DFT results

Compound, Case, Method, Lattice constant a [Å], Mean distance from the doped site to its 12 nearest neighbours [Å], Change in volume per atom [%]
A15 Ta3Sn, "point defect Co_Sn, doped with 12.5% cobalt", r2SCAN, 5.267, 2.868, -1.586